DFT results

At the ωB97M-V/C-PCM//B3LYP-D4 level, the silicon nitride wet-etch step in which aqueous H3O⁺ breaks the Si-N bond of the model cluster Si(NH2)3-NHSi(NH2)3 by acid hydrolysis (with 3 extra explicit water molecules and 1 M etchant, via an associative route) (remark: this method missed its lab check; probably overstates the barrier, as another protonated group would leave first; another path, with a much lower barrier, may be taken instead; ωB97M-V's Si-N barriers are far below those from measured etch rates) shows a largest free energy barrier at 25 °C measured from the reactants or any preceding minimum of 58.9 kJ mol⁻¹ and a lg(k/s⁻¹) per bond from Eyring theory at 25 °C and c(etchant) = 1 mol/L of 2.5.
According to PBE0-D3(BJ)/SMD//B3LYP-D4, Si-H bond oxidation by aqueous peracetic acid (Si cluster model SiH2(SiH3)-H) (3 extra explicit H2O, [etchant] = 1 M, multistep oxidation pathway) (remark: this method missed its lab check) has a largest free energy barrier at 25 °C measured from the reactants or any preceding minimum of 126.7 kJ mol⁻¹ and a lg(k/s⁻¹) per bond from Eyring theory at 25 °C and c(etchant) = 1 mol/L of -9.4.
At the ωB97M-V/C-PCM//B3LYP-D4 level, the silicon nitride wet-etch step in which aqueous H3O⁺ breaks the Si-N bond of the model cluster Si(NH2)2F-NHSiH3 by acid hydrolysis (with 6 extra explicit water molecules and 1 M etchant, via an associative route) (remark: this method missed its lab check; probably overstates the barrier, as another protonated group would leave first; ωB97M-V's Si-N barriers are far below those from measured etch rates) shows a largest free energy barrier at 25 °C measured from the reactants or any preceding minimum of 45.7 kJ mol⁻¹ and a lg(k/s⁻¹) per bond from Eyring theory at 25 °C and c(etchant) = 1 mol/L of 4.8.
According to r2SCAN-D4/SMD//B3LYP-D4, Si-O bond breaking by HF in the water-solvated Si(OSiH3)2(CH3)-OSiH3 cluster model of a low-permittivity organosilicate (with 3 extra explicit water molecules and 1 M etchant, via an associative route) (remark: this method missed its lab check) has a largest free energy barrier at 25 °C measured from the reactants or any preceding minimum of 64.0 kJ mol⁻¹ and a lg(k/s⁻¹) per bond from Eyring theory at 25 °C and c(etchant) = 1 mol/L of 1.6.
At the ωB97M-V/C-PCM//B3LYP-D4 level, the aqueous cleavage of the Si-C bond of Si(OH)3-CH(SiH3)2 (a cluster model of SiC or SiCO) by acid hydrolysis with H3O⁺ (3 further explicit waters, etchant at 1 mol/L, an alternative to the lowest path found, direct path with no adduct) (remark: this method missed its lab check; probably too high, as the hydronium must stay beside the bond) shows a largest free energy barrier at 25 °C measured from the reactants or any preceding minimum of 173.9 kJ mol⁻¹.
According to r2SCAN-D4/SMD//B3LYP-D4, the aqueous cleavage of the Si-N bond of Si(OSiH3)3-NHSiH3 (a cluster model of silicon oxynitride) by water (helped by H3PO4) (3 further explicit waters, etchant at 1 mol/L, associative path) (remark: this method missed its lab check; ωB97M-V's Si-N barriers are far below those from measured etch rates) has a largest free energy barrier at 25 °C measured from the reactants or any preceding minimum of 64.6 kJ mol⁻¹ and a lg(k/s⁻¹) per bond from Eyring theory at 25 °C and c(etchant) = 1 mol/L of 1.5.
At the ωB97M-V/SMD//B3LYP-D4 level, the aqueous cleavage of the Zn-O bond of Zn(OH)(H2O)2-OSn(OH)3 (a cluster model of an oxide of In, Ga, Zn or Sn, such as IGZO or ITO) by H2O2 (keeping its O-O bond) (microsolvated by 3 additional H2O, etchant at 1 M, associative route (new group binds the metal first), not the lowest identified) (remark: this method missed its lab check; rough, as a constrained structure stands in for a saddle; the metal has fewer neighbors than in many solids, so may react far more easily than its film; the metal may hold too few waters; ωB97M-V's barriers on metals are below measured ones; forms with a further bridge, which can be much lower, were left out) shows a largest free energy barrier at 25 °C measured from the reactants or any preceding minimum of 35.3 kJ mol⁻¹.
At the LC-ωPBE-D3(BJ)/SMD//B3LYP-D4 level, the aqueous cleavage of the Si-Cl bond of Si(SiH3)3-Cl (a cluster model of silicon after a halogen's etch) by HO2⁻ (keeping its O-O bond) (with 3 extra explicit water molecules and 1 M etchant, via an associative route) (remark: this method missed its lab check; rough, as its top isn't a saddle) shows a largest free energy barrier at 25 °C measured from the reactants or any preceding minimum of 40.5 kJ mol⁻¹ and a lg(k/s⁻¹) per bond from Eyring theory at 25 °C and c(etchant) = 1 mol/L of 5.7.